DFT results

Within RPBE, the Bi2AuPd3Sb6 (10-11) surface [R-3] is found to have a DFT (RPBE) adsorption energy for O* of 1.11 eV, an adsorption energy of OH calculated with the RPBE functional of 0.37 eV and a RPBE adsorption energy difference ΔE_O − ΔE_OH of 0.74 eV.